formula & space group & case & functional & remark & result \\
\hline
CaTi2O4-type MgAl2O4 & - & Zr dopant on a Mg site (Zr_{Mg}), substituted fraction x = 1/6 & r2SCAN+D3(BJ) & doubtful: it includes the strain energy of another functional's geometry & substitutional energy 4.47 eV \\
ThCr2Si2-type RbCo2Se2 & - & (100) facet, film 7.6 angstroms in thickness & PBEsol & - & density of states N(E) averaged over approximately EF ± 0.2 eV 0.826 states/eV per atom; largest local spin magnetic moment μ_spin 0.000 μ_B; spin polarization around the Fermi energy -66.42 % \\
V2CrCo & P4/mmm, #123 & (110) facet, film 6.1 angstroms in thickness & PBEsol+DMFT & - & maximum PM-phase persistent d-shell moment 1.003 μ_B; max. instantaneous d moment 2.312 μ_B; quasiparticle mass renormalization 1.712 \\
Pt5Cu & Cmmm, #65 & - & vdW-DF-C09 & - & density of states N(E) averaged over approximately EF ± 0.4 eV 1.085 states/eV per atom \\